{"compound": "BaZrO3", "space_group": "R-3", "method": "r2SCAN", "bulk elastic modulus [GPa]": 107}
{"compound": "NiGa2O4", "space_group": "Imma", "method": "mTASK", "maximum spin magnetic moment on a single atom [Bohr magnetons]": 1.706}
{"compound": "Pd6CuAuIn2", "space_group": "P-1", "system": "+0.8% biaxial strain in the (001) plane", "method": "HSE06", "calculated bandgap energy [eV]": 0.0}
{"compound": "orthorhombic MgSc₅SnZr", "space_group": "Amm2, #38", "method": "PBEsol", "volume per atom [Å^3/atom]": 22}
{"compound": "MnRe2O8", "space_group": "P-3m1", "system": "+1.5% biaxial strain in the (0001) plane", "method": "rVV10", "remark": "not the ground state", "magnetic moment [μB/atom]": 0.5}
{"compound": "AlZn2SbO6", "space_group": "R3", "method": "PBEsol", "bulk elastic modulus [GPa]": 202}
{"compound": "hexagonal S₂SeZn₃", "space_group": "P6₃mc, #186", "system": "at 4 GPa", "method": "GW (G0W0@r2SCAN)", "calculated minimum direct band gap [eV]": 3.261}
{"compound": "Pb5Ge2Sn3", "space_group": "Imm2", "method": "N12", "heat of formation [eV atom⁻¹]": 0.3}
{"compound": "rhombohedral LiO₆Ti₂Y", "space_group": "R3, #146", "system": "cell parameters taken from LiScTi₂O₆", "method": "r2SCAN+rVV10", "remark": "doubtful", "hole eff. mass (directional harmonic avg.) [m0]": 3.113}
{"compound": "tetragonal CdCoMnSi", "space_group": "P4mm, #99", "system": "biaxial ε∥ = +3.6%, (100) plane", "method": "PBEsol", "volume per atom [Å^3/atom]": 14}
{"compound": "SnPt2Se6", "space_group": "C2/m", "method": "rev-vdW-DF2", "volume per atom [Å^3/atom]": 24}
{"compound": "rhombohedral CdLaOP", "space_group": "R3̄m, #166", "method": "PBEsol", "volume per atom [Å^3/atom]": 20}
{"compound": "tetragonal BiPd₅Zn", "space_group": "P4/mmm, #123", "system": "biaxial ε∥ = +2%, (001) plane", "method": "r2SCAN+rVV10", "remark": "doubtful", "average DOS within approximately ±0.2 eV of the Fermi level [states/eV per atom]": 0.577}
{"compound": "orthorhombic Cl₃OP", "space_group": "Pmn2₁, #31", "system": "at 1.5 GPa", "method": "HSE06+D3", "calculated minimum direct band gap [eV]": 6.519, "median energy of optical excitations [eV]": 11.98}
{"compound": "monoclinic AgAu₇CuSn₂", "space_group": "Cm, #8", "method": "r2SCAN", "calculated bandgap energy [eV]": 0.0}
{"compound": "rhombohedral Br₆NaRh", "space_group": "R3̄, #148", "method": "PBEsol", "heat of formation [eV atom⁻¹]": -0.7}